Crystal, Symmetry, Case, Method, Remark, Result
wurtzite GaN, P63mc, "Mg on Ga's site next to a vacancy of N, net spin 0 μB at charge +2 and 1 μB at charge +1", DFT-r2SCAN, one charge is never the lowest (negative U); such energies were too low in their lab check, "vertical emission energy for radiative electron capture at charge state +2 1.23 eV; vertical optical ionization energy, hole to the valence band, initial charge state +2 1.13 eV"
hexagonal La2O3, P-3m1, "Si on La's site, net spin 0 μB at charge +1 and 1 μB at charge 0", DFT-r2SCAN, one charge is never the lowest (negative U); depends on the cell's size; the host also self-traps holes; such energies were too low in their lab check, vertical photoluminescence energy for hole capture at charge 0 3.01 eV
α-Al2O3, "R-3c, No. 167", "pair made of a missing O atom and a C-on-Al substitution (VO–CAl), spin magnetic moments of 1 and 0 μB in charge states -2 and -3, respectively, metastable in charge state -2", DD-r2SCAN, it has rearranged away from the named sites; the same atoms are lower as another defect; one charge is never the lowest (negative U); a lower electronic state was found; such values missed their lab check, "vertical emission energy for radiative electron capture at charge state -2 1.15 eV; vertical optical ionization energy, hole to the valence band, initial charge state -2 9.00 eV"
m-HfO2, -, "pair made of a missing O atom and an Y-on-Hf substitution (VO–YHf), at the O site with 3 Hf neighbors (average distance 2.08 Å), spin moment 1 μB in the 0 charge state and 0 μB in the -1 charge state", DFT-r2SCAN, the host also self-traps holes; such energies were too low in their lab check, vertical photoluminescence energy for hole capture at charge -1 2.90 eV
beta-Ga2O3, "C2/m, No. 12", "pair made of a missing O atom and a Hf-on-Ga substitution (VO–HfGa), Ga site with 6 O neighbours at a mean 2.00 Å and O site with 3 Ga neighbours at a mean 1.87 Å, magnetic moment 1 μ_B at q = +2 and 0 μ_B at q = +1, metastable configuration at q = +2", DFT-r2SCAN, one charge is never the lowest (negative U); the pair isn't bound at some charges; such energies were too low in their lab check, vertical emission energy for radiative electron capture at charge state +2 1.00 eV
h-BN, "P63/mmc, No. 194", "missing B atom (VB), spin magnetic moments of 1 and 0 μB in charge states -2 and -3, respectively, metastable in charge state -2", HISS, an unsure charge correction; such values missed their lab check, "vertical emission energy for radiative electron capture at charge state -2 0.75 eV; E_abs for electron photoemission to the conduction band from q = -3 (vertical) 3.07 eV; vertical photoluminescence energy for hole capture at charge -3 3.19 eV; vertical optical ionization energy, hole to the valence band, initial charge state -2 5.51 eV"
4H-SiC, "P63mc, No. 186", "pair made of a missing C atom and a vanadium-on-Si substitution, on the hexagonal site of C and the quasi-cubic site of Si, magnetic moment 1 μB at charge +2 and 2 μB at charge +1, metastable configuration at charge +1", HISS, such values missed their lab check, "vertical emission energy for radiative electron capture at charge state +2 2.80 eV; E_abs for electron photoemission to the conduction band from q = +1 (vertical) 3.64 eV; vertical optical ionization energy, hole to the valence band, initial charge state +2 0.88 eV"
B3 AlAs, -, "missing Al atom (VAl), total magnetization (μB): 3 for q = 0, 2 for q = -1", DD-r2SCAN, the spin is unsure; such values missed their lab check, "vertical emission energy for radiative electron capture at charge state 0 1.18 eV; E_abs for electron photoemission to the conduction band from q = -1 (vertical) 1.77 eV; vertical photoluminescence energy for hole capture at charge -1 0.58 eV; vertical optical ionization energy, hole to the valence band, initial charge state 0 1.17 eV"
ordered Hf0.5Zr0.5O2, "Pc, No. 7", "pair made of a missing O atom and a Sc-on-Hf substitution (VO–ScHf), on the O sublattice with 2 Hf and 1 Zr neighbours, average bond length 2.11 Å, total magnetization 1 μB for q = 0 and 0 μB for q = -1, in a metastable structure at q = -1", DFT-r2SCAN, such energies were too low in their lab check, vertical emission energy for radiative electron capture at charge state 0 0.05 eV; E_abs for electron photoemission to the conduction band from q = -1 (vertical) 1.60 eV
rutile TiO2, -, "Re-on-Ti substitution (ReTi), spin magnetic moments of 1 and 2 μB in charge states +2 and +1, respectively, metastable in charge state +1", HISS, depends on the cell's size; such values missed their lab check, vertical emission energy for radiative electron capture at charge state +2 0.71 eV; E_abs for electron photoemission to the conduction band from q = +1 (vertical) 2.67 eV
diamond cubic Si, -, "pair made of a substitutional Se atom and a substitutional Bi atom (SeSi–BiSi), total magnetization (μB): 0 for q = +1, 1 for q = 0", DFT-HSE06, it has rearranged away from the named sites; such energies were too low in their lab check, "vertical emission energy for radiative electron capture at charge state +1 0.09 eV; E_abs for electron photoemission to the conduction band from q = 0 (vertical) 0.18 eV; vertical photoluminescence energy for hole capture at charge 0 0.96 eV; vertical optical ionization energy, hole to the valence band, initial charge state +1 1.05 eV"
rock-salt MgO, -, "Cu-on-Mg substitution (CuMg), total magnetization (μB): 1 for q = 0, 0 for q = -1", DFT-HSE06, such energies were too low in their lab check, "vertical emission energy for radiative electron capture at charge state 0 1.31 eV; E_abs for electron photoemission to the conduction band from q = -1 (vertical) 4.12 eV; vertical photoluminescence energy for hole capture at charge -1 2.42 eV; vertical optical ionization energy, hole to the valence band, initial charge state 0 5.23 eV"
α-quartz SiO2, -, "pair made of F in an interstitial position and an Al-on-Si substitution (F_i–Al_Si), total magnetization (μB): 1 for q = -1, 0 for q = -2", DD-r2SCAN, it has rearranged away from the named sites; the pair isn't bound at some charges; such values missed their lab check, "vertical emission energy for radiative electron capture at charge state -1 3.17 eV; E_abs for electron photoemission to the conduction band from q = -2 (vertical) 7.14 eV; vertical photoluminescence energy for hole capture at charge -2 3.44 eV; vertical optical ionization energy, hole to the valence band, initial charge state -1 7.41 eV"
C-type Y2O3, -, "vanadium-on-Y substitution, at the Y site with 6 O neighbors (average distance 2.28 Å), spin moment 2 μB in the 0 charge state and 3 μB in the -1 charge state", DFT-r2SCAN, such energies were too low in their lab check, vertical emission energy for radiative electron capture at charge state 0 0.09 eV; E_abs for electron photoemission to the conduction band from q = -1 (vertical) 2.40 eV
zinc-blende GaP, -, "Ti-on-Ga substitution (TiGa), total magnetization (μB): 0 for q = +1, 1 for q = 0", DFT-HSE06, such energies were too low in their lab check, "vertical emission energy for radiative electron capture at charge state +1 1.53 eV; E_abs for electron photoemission to the conduction band from q = 0 (vertical) 1.84 eV; vertical photoluminescence energy for hole capture at charge 0 0.41 eV; vertical optical ionization energy, hole to the valence band, initial charge state +1 0.73 eV"
β-Si3N4, -, "pair made of O in an interstitial position and a P-on-Si substitution (O_i–P_Si), spin magnetic moments of 1 and 0 μB in charge states -2 and -3, respectively, metastable in charge state -2", DFT-HSE06, it has rearranged away from the named sites; one charge is never the lowest (negative U); such energies were too low in their lab check, "vertical emission energy for radiative electron capture at charge state -2 1.23 eV; E_abs for electron photoemission to the conduction band from q = -3 (vertical) 3.73 eV; vertical photoluminescence energy for hole capture at charge -3 2.04 eV; vertical optical ionization energy, hole to the valence band, initial charge state -2 4.54 eV"
sphalerite ZnSe, -, "Ag-on-Zn substitution (AgZn), total magnetization (μB): 1 for q = 0, 0 for q = -1", DFT-r2SCAN, such energies were too low in their lab check, "vertical emission energy for radiative electron capture at charge state 0 1.48 eV; E_abs for electron photoemission to the conduction band from q = -1 (vertical) 1.69 eV; vertical photoluminescence energy for hole capture at charge -1 0.18 eV; vertical optical ionization energy, hole to the valence band, initial charge state 0 0.40 eV"
2H-WSe2, "P63/mmc, No. 194", "N-on-Se substitution (NSe), total magnetization (μB): 1 for q = 0, 0 for q = -1", DFT-HSE06, such energies were too low in their lab check, "vertical emission energy for radiative electron capture at charge state 0 1.07 eV; E_abs for electron photoemission to the conduction band from q = -1 (vertical) 1.13 eV; vertical photoluminescence energy for hole capture at charge -1 0.31 eV; vertical optical ionization energy, hole to the valence band, initial charge state 0 0.36 eV"
2H-AlN, -, "pair made of a missing N atom and a Si-on-Al substitution (VN–SiAl), spin magnetic moments of 1 and 0 μB in charge states +3 and +2, respectively, metastable in charge state +3", DFT-r2SCAN, one charge is never the lowest (negative U); the pair isn't bound at some charges; one charge would lose its carrier to a band; such energies were too low in their lab check, "vertical emission energy for radiative electron capture at charge state +3 3.84 eV; vertical optical ionization energy, hole to the valence band, initial charge state +3 1.06 eV"
InGaZnO4, "P2/m, No. 10", "pair made of a missing Ga atom and a W-on-In substitution (VGa–WIn), cations ordered, In site, first shell of 6 O with mean distance 2.19 Å, m_tot = 1 μB at q = +1 and 0 μB at q = 0, metastable (not lowest-energy) state at q = +1", DD-r2SCAN, the same atoms are lower as another defect; such values missed their lab check, "vertical emission energy for radiative electron capture at charge state +1 1.19 eV; E_abs for electron photoemission to the conduction band from q = 0 (vertical) 3.55 eV; vertical photoluminescence energy for hole capture at charge 0 0.53 eV; vertical optical ionization energy, hole to the valence band, initial charge state +1 2.89 eV"
monoclinic ZrO2, -, "As-on-Zr substitution (AsZr), total magnetization (μB): 1 for q = 0, 0 for q = -1", HISS, one charge is never the lowest (negative U); the host also self-traps holes; such values missed their lab check, "vertical photoluminescence energy for hole capture at charge -1 1.17 eV; vertical optical ionization energy, hole to the valence band, initial charge state 0 3.85 eV"
zinc-blende SiGe, F-43m, "interstitial H next to interstitial O, an ordered alloy, net spin 0 μB at charge +1 and 1 μB at charge 0, in a metastable form at charge +1", DD-r2SCAN, one charge is never the lowest (negative U); such values missed their lab check, "vertical emission energy for radiative electron capture at charge state +1 0.21 eV; vertical optical ionization energy, hole to the valence band, initial charge state +1 0.89 eV"
bixbyite In2O3, "Ia-3, No. 206", "pair made of a missing In atom and a Mg-on-In substitution (VIn–MgIn), In sites with 6 O ligands, mean bond length 2.18 Å, and 6 O ligands, mean bond length 2.19 Å, net spin moment 3 μB when the charge is +1 and 2 μB when it is 0", HISS, the same atoms are lower as another defect; such values missed their lab check, vertical emission energy for radiative electron capture at charge state +1 1.05 eV; E_abs for electron photoemission to the conduction band from q = 0 (vertical) 3.48 eV
HfSiO4, I41/amd, "Si on Hf's site, net spin 2 μB at charge +2 and 1 μB at charge +1", DFT-HSE06, the same atoms are lower as another defect; such energies were too low in their lab check, "vertical emission energy for radiative electron capture at charge state +2 5.74 eV; vertical optical ionization energy, hole to the valence band, initial charge state +2 1.50 eV"
rutile GeO2, P42/mnm, "Cu on Ge's site, net spin 3 μB at charge 0 and 2 μB at charge -1", DFT-HSE06, such energies were too low in their lab check, "vertical emission energy for radiative electron capture at charge state 0 2.29 eV; vertical optical ionization energy, hole to the valence band, initial charge state 0 1.48 eV"
cubic diamond (C), -, "pair made of a C vacancy and a substitutional Si atom (VC–SiC), total magnetization (μB): 2 for q = 0, 1 for q = -1", DFT-r2SCAN, such energies were too low in their lab check, "vertical emission energy for radiative electron capture at charge state 0 3.25 eV; E_abs for electron photoemission to the conduction band from q = -1 (vertical) 3.35 eV; vertical photoluminescence energy for hole capture at charge -1 1.01 eV; vertical optical ionization energy, hole to the valence band, initial charge state 0 1.11 eV"